DFT results

formula; space group; case; method; result
Pb4AsI5; P-1; -; hybrid DFT (HSE06); "theoretical widest gap near the Fermi level 1.247 eV; theoretical gap between filled and empty levels 1.247 eV"
bcc Ta; -; substitutional Hf impurity, 1 in 32; DFT (PBEsol); substitution energy 0.38 eV